DFT results

At the hybrid DFT (HSE06) level, monoclinic CuP4Se3Cl in P2_1/c shows a calculated band gap Eg of 2.50 eV.

According to VASP (LDA), the Cd primary knock-on atom in GaP has a displacement energy Ed of 9.45 eV, an incident-electron energy threshold for knock-on damage of 358 keV, a Frenkel pair energy of 4.51 eV and an energy barrier to the displaced atom's return of 0.339 eV.